Within r2SCAN, the point defect Pd_Pt in rhombohedral PtNi₃GeSi₃ in R3, no. 146 (1 in 4) is found to have an a of 6.483 Å, a c-axis length of 8.174 Å, an average distance from the dopant site to its 13 nearest neighbors of 2.671 Å and a ΔV_atom/V_atom of -0.178 %.
CaAuMg2Ga in Fmm2 was studied in r2SCAN, where its a equals 6.101 Å, its unit-cell edge length b equals 6.105 Å, its c-axis length equals 12.03 Å, its volumetric mass density equals 5.267 g/cc, its ⟨d_NN⟩ equals 2.769 Å and its average distance from Mg to its 8 nearest neighbors equals 2.912 Å.
Within PBEsol, the point defect N_O (next to 4 Gd) in pyrochlore gadolinium zirconate (1 in 28) is found to have an a of 10.51 Å, an average distance from the dopant site to its 4 nearest neighbors of 2.273 Å and a ΔV_atom/V_atom of 0.093 %.
Within r2SCAN, cubic MgScRh₄ in F-43m, no. 216 is found to have an a of 7.273 Å.
Within r2SCAN, the point defect P_N in orthorhombic Ti₃FeN in Cmcm, no. 63 (1 in 6) is found to have an a of 3.051 Å, a unit-cell edge length b of 10.37 Å, a c-axis length of 8.221 Å, an average distance from the dopant site to its 6 nearest neighbors of 2.320 Å and a ΔV_atom/V_atom of 3.740 %.
Within r2SCAN, the point defect I_Te (site 1 of 2) in monoclinic Ag₂In₂SeTe₃ in C2, no. 5 (8.33% I) is found to have an a of 14.16 Å, a unit-cell edge length b of 6.465 Å, a c-axis length of 6.444 Å, an average distance from the dopant site to its 4 nearest neighbors of 3.064 Å and a ΔV_atom/V_atom of 1.706 %.
Ga3Al2NP4 in Cm was studied in HSE06, where its a equals 12.32 Å, its unit-cell edge length b equals 3.737 Å, its c-axis length equals 9.137 Å, its volumetric mass density equals 3.655 g/cc, its ⟨d_NN⟩ equals 2.192 Å and its β (conventional cell) equals 120.0 deg.
The point defect Ni_Zn (site 1 of 3) in tetragonal MgZn₅O₆ in P-4m2, no. 115 (1 in 20) was studied in r2SCAN, where its a equals 3.234 Å, its c-axis length equals 13.53 Å, its average distance from the dopant site to its 4 nearest neighbors equals 1.974 Å and its ΔV_atom/V_atom equals -0.066 %.